First-principles data

- trigonal MgZn5S3Se3 [P3m1], In substituting for Zn (In_{Zn}) (site 1 of 5), 1 in 15: PBEsol lattice constant a 3.946 Å, lattice constant c 19.48 Å, mean distance from the doped site to its 4 nearest neighbours 2.668 Å, change in volume per atom 2.425 %
- tetragonal LaY3Al8 [P-4m2]: LDA (remark: doubtful: it includes the strain energy of another functional's geometry) formation energy -0.54 eV per atom